formula	symmetry	theory	result
Li$_{2}$BeS$_{2}$ (lithium beryllium sulfide)	I-42d, No. 122	DFT-HSE06	computed minimum direct energy gap 4.64 eV; calculated density 1.85 g/cm³; ΔE vs. competing phases 56 meV atom⁻¹
Li$_{2}$Mg$_{3}$Ge$_{2}$Te$_{6}$	R-3m, No. 166	r2SCAN+rVV10	static dielectric constant κ 92